Calculated properties

Crystal, System, Method, Remark, Relative energy of the final state (zero = neutral passivated site alone + H₂ gas) [eV]
near-interface N dangling bond with two Si back bonds for Si₃N₄ on polar-oriented GaN, "2.4 Å into the amorphous Si3N4 from interface 2, the N face, (000-1), of GaN against Si3N4, total charge 0, reaction: N-H + H′2 → N-H′ + HH′", HSE06, one path at one site in one model; an end point may not be fully relaxed; not checked against measurements, 0.43
an N dangling bond (backed by two Si and one Al) near the interface of Si3N4 on the polar faces of Al0.25Ga0.75N, "1.2 Å into the amorphous Si3N4 from interface 1, the metal face, (0001), of Al0.25Ga0.75N against Si3N4, total charge 0, reaction: N-H + H′2 → N-H′ + HH′", HSE06, one path at one site in one model; an end point may not be fully relaxed; the path dips below its end; not checked against measurements, 1.26